gaseous InCl2(hfac), hfac: hexafluoroacetylacetonato
functional: PBE0-D3(BJ)
In-Cl distance (centre to ligand): 2.294 Å
In-O distance (centre to ligand): 2.125 Å
intrinsic atomic orbital charge on the central In: 1.16 e
Bader charge on the central In: 1.80 e